CH3C* dissociation into CH3* and C* on Pt(111) was studied in harmonic transition-state theory on r2SCAN+rVV10//rev-vdW-DF2 (remark: the same calculation in rev-vdW-DF2 missed its lab check on barriers), where its log10 of the forward rate constant in s⁻¹ (200 °C) equals -4.6, its log10 of the forward rate constant in s⁻¹ (300 °C) equals -1.5, its log10 of the forward rate constant in s⁻¹ (400 °C) equals 0.7 and its log10 of the backward rate constant in s⁻¹ (300 °C, per site at unit coverages) equals 3.8. loss of one Br atom from adsorbed SiBr3N(CH3)2 to the surface, forming SiBr2N(CH3)2* and Br*, on Si-terminated TaSi2(10-12) was studied in harmonic transition-state theory on rev-vdW-DF2 (remark: this method missed its lab check on barriers), where its log10 of the forward rate constant in s⁻¹ (200 °C) equals 8.3, its log10 of the forward rate constant in s⁻¹ (300 °C) equals 9.0, its log10 of the forward rate constant in s⁻¹ (400 °C) equals 9.5, its log10 of the backward rate constant in s⁻¹ (300 °C, per site at unit coverages) equals -4.4 and its log10 of the reaction probability per collision from the gas (300 °C) equals -2.9. Within harmonic transition-state theory on optB88-vdW//rev-vdW-DF2, the CH2NH2* fragmentation step giving CH2* + NH2* on a NiAl(110) slab with an Al/Ni mixed termination (remark: the same calculation in rev-vdW-DF2 missed its lab check on barriers) is found to have a log10 of the forward rate constant in s⁻¹ (200 °C) of 2.5, a log10 of the forward rate constant in s⁻¹ (300 °C) of 4.4, a log10 of the forward rate constant in s⁻¹ (400 °C) of 5.8 and a log10 of the backward rate constant in s⁻¹ (300 °C, per site at unit coverages) of 3.8. Within harmonic transition-state theory on r2SCAN+rVV10//rev-vdW-DF2, the reaction Ni(tmeda)Cl2* + SiH3* → Ni(tmeda)Cl* + SiH3Cl* on Si-terminated NiSi2(111) (tmeda: tetramethylethylenediamine) (remark: the same calculation in rev-vdW-DF2 missed its lab check on barriers; the path may rise further; only an estimate, as no saddle converged; further bonds break past the saddle) is found to have a log10 of the forward rate constant in s⁻¹ (200 °C, per site at unit coverages) of -0.3, a log10 of the forward rate constant in s⁻¹ (300 °C, per site at unit coverages) of 1.8, a log10 of the forward rate constant in s⁻¹ (400 °C, per site at unit coverages) of 3.2 and a log10 of the backward rate constant in s⁻¹ (300 °C, per site at unit coverages) of -2.7. Within harmonic transition-state theory on r2SCAN+rVV10//rev-vdW-DF2, SiI(CH3)3(ads) → Si(CH3)3(ads) + I(ads) on the Cu(111) surface (remark: the same calculation in rev-vdW-DF2 missed its lab check on barriers) is found to have a log10 of the forward rate constant in s⁻¹ (200 °C) of 5.5, a log10 of the forward rate constant in s⁻¹ (300 °C) of 6.7, a log10 of the forward rate constant in s⁻¹ (400 °C) of 7.5, a log10 of the backward rate constant in s⁻¹ (300 °C, per site at unit coverages) of -1.6 and a log10 of the reaction probability per collision from the gas (300 °C) of -2.4. Within harmonic transition-state theory on rev-vdW-DF2, cyclo[CH2CH2CH2CH2CH2CH2]* → cyclo[CH2CH2CH2CH2CH2CH]* + H* on Ru/Si-terminated CsCl-type RuSi(110) (remark: this method missed its lab check on barriers) is found to have a log10 of the forward rate constant in s⁻¹ (200 °C) of 2.3, a log10 of the forward rate constant in s⁻¹ (300 °C) of 4.0, a log10 of the forward rate constant in s⁻¹ (400 °C) of 5.3, a log10 of the backward rate constant in s⁻¹ (300 °C, per site at unit coverages) of 8.4 and a log10 of the reaction probability per collision from the gas (300 °C) of -6.7. Within harmonic transition-state theory on optB88-vdW//rev-vdW-DF2, the reaction Ni(cyclo[C(CHCH3)CHCHCHCH])* → Ni* + cyclo[C(CHCH3)CHCHCHCH]* on Ni-terminated δ-Ni2Si(100) (axes b < a < c) (remark: the same calculation in rev-vdW-DF2 missed its lab check on barriers) is found to have a log10 of the forward rate constant in s⁻¹ (200 °C) of 3.7, a log10 of the forward rate constant in s⁻¹ (300 °C) of 5.4, a log10 of the forward rate constant in s⁻¹ (400 °C) of 6.6 and a log10 of the backward rate constant in s⁻¹ (300 °C, per site at unit coverages) of 9.4. Within harmonic transition-state theory on r2SCAN+rVV10//rev-vdW-DF2, the reaction Ta(N(CH3)2)4(NH)* → Ta(N(CH3)2)3(NH)* + N(CH3)2* on N-terminated ε-TaN(10-11) (remark: the same calculation in rev-vdW-DF2 missed its lab check on barriers; no saddle, as the path falls straight to the products) is found to have a log10 of the forward rate constant in s⁻¹ (200 °C) of 9.4, a log10 of the forward rate constant in s⁻¹ (300 °C) of 10.0, a log10 of the forward rate constant in s⁻¹ (400 °C) of 10.5 and a log10 of the backward rate constant in s⁻¹ (300 °C, per site at unit coverages) of -9.2. the reaction CH3CH2CH2CH2* → CH3CH2CH2CH* + H* on Co(0001) was studied in harmonic transition-state theory on r2SCAN+rVV10//rev-vdW-DF2 (remark: the same calculation in rev-vdW-DF2 missed its lab check on barriers), where its log10 of the forward rate constant in s⁻¹ (200 °C) equals 5.8, its log10 of the forward rate constant in s⁻¹ (300 °C) equals 7.1, its log10 of the forward rate constant in s⁻¹ (400 °C) equals 8.1 and its log10 of the backward rate constant in s⁻¹ (300 °C, per site at unit coverages) equals 8.0. the reaction Mo(CO)(NO)* → Mo(CO)* + NO* on Mo(111) was studied in harmonic transition-state theory on rev-vdW-DF2 (remark: this method missed its lab check on barriers; only an estimate, as no saddle converged), where its log10 of the forward rate constant in s⁻¹ (200 °C) equals 7.4, its log10 of the forward rate constant in s⁻¹ (300 °C) equals 8.4, its log10 of the forward rate constant in s⁻¹ (400 °C) equals 9.1 and its log10 of the backward rate constant in s⁻¹ (300 °C, per site at unit coverages) equals 10.0. Within harmonic transition-state theory on RPBE//rev-vdW-DF2, adsorbed H2 + adsorbed F → adsorbed HF + adsorbed H over W(110) is found to have a log10 of the forward rate constant in s⁻¹ (200 °C, per site at unit coverages) of 4.5, a log10 of the forward rate constant in s⁻¹ (300 °C, per site at unit coverages) of 5.9, a log10 of the forward rate constant in s⁻¹ (400 °C, per site at unit coverages) of 6.8 and a log10 of the backward rate constant in s⁻¹ (300 °C, per site at unit coverages) of 9.3. Within harmonic transition-state theory on optB88-vdW//rev-vdW-DF2, the reaction CHCHCH(O)CHCCC* + O* → CCHCH(O)CHCCC* + OH* on Ru(10-11) (remark: the same calculation in rev-vdW-DF2 missed its lab check on barriers; a much lower path may exist) is found to have a log10 of the forward rate constant in s⁻¹ (200 °C, per site at unit coverages) of -2.3, a log10 of the forward rate constant in s⁻¹ (300 °C, per site at unit coverages) of 0.5, a log10 of the forward rate constant in s⁻¹ (400 °C, per site at unit coverages) of 2.4 and a log10 of the backward rate constant in s⁻¹ (300 °C, per site at unit coverages) of -0.8. Within harmonic transition-state theory on RPBE//rev-vdW-DF2, the reaction CH3C(CH3)O* → CH3CCH3* + O* on N/Ti-terminated TiN(100) is found to have a log10 of the forward rate constant in s⁻¹ (200 °C) of 6.5, a log10 of the forward rate constant in s⁻¹ (300 °C) of 7.7, a log10 of the forward rate constant in s⁻¹ (400 °C) of 8.6, a log10 of the backward rate constant in s⁻¹ (300 °C, per site at unit coverages) of 12.0 and a log10 of the reaction probability per collision from the gas (300 °C) of -11.2. Mo(NH)F2* → Mo(NH)F* + F* on the Mo/N-terminated β-Mo2N(001) surface was studied in harmonic transition-state theory on optB88-vdW//rev-vdW-DF2 (remark: the same calculation in rev-vdW-DF2 missed its lab check on barriers), where its log10 of the forward rate constant in s⁻¹ (200 °C) equals 8.7, its log10 of the forward rate constant in s⁻¹ (300 °C) equals 9.4, its log10 of the forward rate constant in s⁻¹ (400 °C) equals 9.9 and its log10 of the backward rate constant in s⁻¹ (300 °C, per site at unit coverages) equals 8.2. Within harmonic transition-state theory on optB88-vdW//rev-vdW-DF2, the elementary step Si2H6* → SiH3SiH2* + H* on the Si termination of tetragonal MoSi2(112) at 19.4 nm⁻² Mo precoverage (slab cell with a surface area of 1.24 nm²) (remark: the same calculation in rev-vdW-DF2 missed its lab check on clean surfaces' barriers; the surface itself rearranges; the layer rearranges into a lower form than its reference; an adsorbed state may be short-lived; it may split as it lands; only an estimate, as no saddle converged) is found to have a log10 of the forward rate constant in s⁻¹ (200 °C) of 13.0, a log10 of the forward rate constant in s⁻¹ (300 °C) of 13.1 and a log10 of the forward rate constant in s⁻¹ (400 °C) of 13.1. Within harmonic transition-state theory on RPBE//rev-vdW-DF2, the reaction Al(N(CH3)2)3F* → Al(N(CH3)2)2F* + N(CH3)2* on Al-terminated γ-TiAl(110) is found to have a log10 of the forward rate constant in s⁻¹ (200 °C) of 8.5, a log10 of the forward rate constant in s⁻¹ (300 °C) of 9.3, a log10 of the forward rate constant in s⁻¹ (400 °C) of 9.9 and a log10 of the backward rate constant in s⁻¹ (300 °C, per site at unit coverages) of 1.8. Within harmonic transition-state theory on RPBE//rev-vdW-DF2, the reaction SiF3N(CH3)2* → SiF2N(CH3)2* + F* on Si-terminated MnP-type RhSi(011) (axes b < a < c) (remark: the saddle is mainly another motion than the bond's breaking; the reactant is unbound in this method, so this means little) is found to have a log10 of the forward rate constant in s⁻¹ (200 °C) of 8.0, a log10 of the forward rate constant in s⁻¹ (300 °C) of 8.7 and a log10 of the forward rate constant in s⁻¹ (400 °C) of 9.2. the step in which adsorbed CHCHCCHC and adsorbed O react to give adsorbed CCHCCHC and adsorbed OH on Ni(111) was studied in harmonic transition-state theory on r2SCAN+rVV10//rev-vdW-DF2 (remark: the same calculation in rev-vdW-DF2 missed its lab check on barriers), where its log10 of the forward rate constant in s⁻¹ (200 °C, per site at unit coverages) equals -1.4, its log10 of the forward rate constant in s⁻¹ (300 °C, per site at unit coverages) equals 1.2, its log10 of the forward rate constant in s⁻¹ (400 °C, per site at unit coverages) equals 3.0 and its log10 of the backward rate constant in s⁻¹ (300 °C, per site at unit coverages) equals 2.9. Within harmonic transition-state theory on rev-vdW-DF2, H loss from cyclo[CH2CH2CH2CH2CH2CH2CH2CH2]* to the surface, giving cyclo[CH2CH2CH2CH2CH2CH2CH2CH]* + H*, on Ir(211) (remark: this method missed its lab check on barriers) is found to have a log10 of the forward rate constant in s⁻¹ (200 °C) of 10.3, a log10 of the forward rate constant in s⁻¹ (300 °C) of 10.8, a log10 of the forward rate constant in s⁻¹ (400 °C) of 11.1, a log10 of the backward rate constant in s⁻¹ (300 °C, per site at unit coverages) of 4.1 and a log10 of the reaction probability per collision from the gas (300 °C) of 0.0. Within harmonic transition-state theory on RPBE//rev-vdW-DF2, the reaction Ti(N(CH3)2)2Cl* → Ti(N(CH3)2)Cl* + N(CH3)2* on Si-terminated C54-TiSi2(111) is found to have a log10 of the forward rate constant in s⁻¹ (200 °C) of 13.0, a log10 of the forward rate constant in s⁻¹ (300 °C) of 13.1, a log10 of the forward rate constant in s⁻¹ (400 °C) of 13.1 and a log10 of the backward rate constant in s⁻¹ (300 °C, per site at unit coverages) of 11.1. Within harmonic transition-state theory on r2SCAN+rVV10//rev-vdW-DF2, the reaction Co(CH3C(CH2)CH3)(tmeda)Cl* → Co(tmeda)Cl* + CH3C(CH2)CH3* on Al/Co-terminated CoAl(110) (tmeda: tetramethylethylenediamine) (remark: the same calculation in rev-vdW-DF2 missed its lab check on barriers; a bond is so stretched that an adsorbate may be little more than its pieces; the energy of spin polarization is rev-vdW-DF2's; may be too high, as its change with spin is borrowed; the barrier may be far too high, as the path may not begin at the reactant's lowest pose; no saddle, as the path falls straight to the products; the slab's lower magnetic state isn't used; further bonds break past the saddle) is found to have a log10 of the forward rate constant in s⁻¹ (200 °C) of 7.5, a log10 of the forward rate constant in s⁻¹ (300 °C) of 8.4 and a log10 of the forward rate constant in s⁻¹ (400 °C) of 9.0. Within harmonic transition-state theory on optB88-vdW//rev-vdW-DF2, the elementary step AlI3* + CuCl* → AlClI3* + Cu* on Al-terminated θ-CuAl2(001) (remark: the same calculation in rev-vdW-DF2 missed its lab check on barriers; further bonds break past the saddle) is found to have a log10 of the forward rate constant in s⁻¹ (200 °C, per site at unit coverages) of 10.6, a log10 of the forward rate constant in s⁻¹ (300 °C, per site at unit coverages) of 11.0 and a log10 of the forward rate constant in s⁻¹ (400 °C, per site at unit coverages) of 11.3. the step in which adsorbed CH3NC(CH3)NCH and adsorbed O react to give adsorbed CH3NC(CH3)NC and adsorbed OH on Rh(111) was studied in harmonic transition-state theory on RPBE//rev-vdW-DF2, where its log10 of the forward rate constant in s⁻¹ (200 °C, per site at unit coverages) equals -0.9, its log10 of the forward rate constant in s⁻¹ (300 °C, per site at unit coverages) equals 1.7, its log10 of the forward rate constant in s⁻¹ (400 °C, per site at unit coverages) equals 3.5 and its log10 of the backward rate constant in s⁻¹ (300 °C, per site at unit coverages) equals 0.1. the surface reaction Ir(CH2CCH2)_ad → Ir_ad + CH2CCH2_ad on IrSi(011) (Si-terminated, b < a < c axis convention) was studied in harmonic transition-state theory on r2SCAN+rVV10//rev-vdW-DF2 (remark: the same calculation in rev-vdW-DF2 missed its lab check on barriers; DFT didn't follow the whole path), where its log10 of the forward rate constant in s⁻¹ (200 °C) equals 1.7, its log10 of the forward rate constant in s⁻¹ (300 °C) equals 3.7, its log10 of the forward rate constant in s⁻¹ (400 °C) equals 5.0 and its log10 of the backward rate constant in s⁻¹ (300 °C, per site at unit coverages) equals 8.3. the loss of one H atom from adsorbed NH3 to the Al/Rh-terminated RhAl(110) surface, leaving NH2* and H* was studied in harmonic transition-state theory on rev-vdW-DF2 (remark: this method missed its lab check on barriers), where its log10 of the forward rate constant in s⁻¹ (200 °C) equals 2.7, its log10 of the forward rate constant in s⁻¹ (300 °C) equals 4.4, its log10 of the forward rate constant in s⁻¹ (400 °C) equals 5.6, its log10 of the backward rate constant in s⁻¹ (300 °C, per site at unit coverages) equals 3.0 and its log10 of the reaction probability per collision from the gas (300 °C) equals -4.0. the loss of one N atom from adsorbed HCN to the Al/Sc-terminated Al3Sc(111) surface, leaving CH* and N* was studied in harmonic transition-state theory on rev-vdW-DF2 (remark: this method missed its lab check on barriers), where its log10 of the forward rate constant in s⁻¹ (200 °C) equals 7.3, its log10 of the forward rate constant in s⁻¹ (300 °C) equals 8.4, its log10 of the forward rate constant in s⁻¹ (400 °C) equals 9.1, its log10 of the backward rate constant in s⁻¹ (300 °C, per site at unit coverages) equals 3.5 and its log10 of the reaction probability per collision from the gas (300 °C) equals 0.0. Within harmonic transition-state theory on rev-vdW-DF2, the reaction SiClCH3* → SiCH3* + Cl* on Ni/Si-terminated NiSi(111) (remark: this method missed its lab check on barriers) is found to have a log10 of the forward rate constant in s⁻¹ (200 °C) of 9.6, a log10 of the forward rate constant in s⁻¹ (300 °C) of 10.1, a log10 of the forward rate constant in s⁻¹ (400 °C) of 10.5 and a log10 of the backward rate constant in s⁻¹ (300 °C, per site at unit coverages) of 2.5. Within harmonic transition-state theory on rev-vdW-DF2, loss of one H atom from adsorbed C2H5 to the surface, forming CH3CH* and H*, on Si-terminated Mo3Si(110) (remark: this method missed its lab check on barriers) is found to have a log10 of the forward rate constant in s⁻¹ (200 °C) of 4.7, a log10 of the forward rate constant in s⁻¹ (300 °C) of 6.1, a log10 of the forward rate constant in s⁻¹ (400 °C) of 7.0 and a log10 of the backward rate constant in s⁻¹ (300 °C, per site at unit coverages) of 11.3. the reaction Ta(C2H5)Br4* + H* → TaBr4* + C2H6* on Al-terminated Al3Ta(110) was studied in harmonic transition-state theory on r2SCAN+rVV10//rev-vdW-DF2 (remark: the same calculation in rev-vdW-DF2 missed its lab check on barriers; a lower minimum lies just before the saddle), where its log10 of the forward rate constant in s⁻¹ (200 °C, per site at unit coverages) equals 8.3, its log10 of the forward rate constant in s⁻¹ (300 °C, per site at unit coverages) equals 9.2 and its log10 of the forward rate constant in s⁻¹ (400 °C, per site at unit coverages) equals 9.7. the reaction HCl* → Cl* + H* on Co/Si-terminated CoSi(100) was studied in harmonic transition-state theory on r2SCAN+rVV10//rev-vdW-DF2 (remark: the same calculation in rev-vdW-DF2 missed its lab check on barriers; the slab's lower magnetic state isn't used), where its log10 of the forward rate constant in s⁻¹ (200 °C) equals 12.7, its log10 of the forward rate constant in s⁻¹ (300 °C) equals 12.7, its log10 of the forward rate constant in s⁻¹ (400 °C) equals 12.7, its log10 of the backward rate constant in s⁻¹ (300 °C, per site at unit coverages) equals 4.8 and its log10 of the reaction probability per collision from the gas (300 °C) equals 0.0. bond scission in Si3H8* yielding SiH3SiH2SiH2* + H* on Si-terminated CoSi2(111) after adsorption of an additional 16.1 Si atoms nm⁻² (slab cell with a surface area of 1.12 nm²) was studied in harmonic transition-state theory on rev-vdW-DF2 (remark: this method missed its lab check on clean surfaces' barriers), where its log10 of the forward rate constant in s⁻¹ (200 °C) equals 7.1, its log10 of the forward rate constant in s⁻¹ (300 °C) equals 7.9, its log10 of the forward rate constant in s⁻¹ (400 °C) equals 8.6, its log10 of the backward rate constant in s⁻¹ (300 °C, per site at unit coverages) equals 0.6 and its log10 of the reaction probability per collision from the gas (300 °C) equals -4.6.